AsGaO2S (P4mm, tetragonal)
functional: rVV10
ΔE_f: -1.1 eV atom⁻¹

Sr2OBr2 (Ibam, orthorhombic)
functional: PBEsol
θ_D from elastic constants: 183.6 K